Computed values

Th₂CN in R3̄m was studied in PBEsol with the coupling to phonons, where its Sommerfeld coefficient equals 4.73 mJ/(mol K²).

Within r2SCAN meta-GGA, Ti₈N₇ in Fm3̄m is found to have an electrical resistivity at 300 K of 51.2 micro-ohm cm.